First-principles data

When monoclinic InGaAl2O6 (#6) (m/n superlattice, m = 2, n = 2) is calculated with revPBE, the volume is 11.4 Å³/atom.

We ran DFT (PBEsol) on Li$_4$Ag$_2$BiSb (No. 115) (2/2 superlattice) and found that its volume is 18.3 Å³/atom.

We ran DFT-LDA on Pt$_2$NiPdSi$_2$ (No. 115) (2/2 superlattice) and found that its volume is 14.2 Å³/atom.

We ran AM05 on CdZnAsI (R3m) and found that its volume is 31.7 Å³/atom.

We ran DFT-LDA on a freestanding sheet of InGaS$_2$ (double layer, 180° relative rotation, S facing a hollow of the other layer) (remark: doubtful) and found that its conduction band minimum below the vacuum level is 4.57 eV.

When FeCoNi (No. 156) is calculated with PW91, the density of electronic states g(E) within roughly 0.4 eV on either side of the Fermi level is 1.250 states/eV per atom, the spin polarization P close to the Fermi level is -44.24 % and the largest local spin magnetic moment μ$_{spin}$ is 2.347 Bohr magnetons.

We ran DFT (PBE) on TaNbN$_2$ (No. 44) (1/1 superlattice) and found that its conduction-band effective mass is 0.48 m_e.

We ran PET-OMat-S (machine-learned potential) on Al2Ga2P3As (Amm2) (1 + 1 superlattice) and found that its ΔE$_f$ is -0.49 eV/atom.